DFT results

Within r2SCAN+D3(BJ), HfTi2S3Se2Te (Cm) is found to have a mean distance from Hf to its 6 nearest neighbours of 2.545 Å and a mean distance from Ti to its 6 nearest neighbours of 2.570 Å.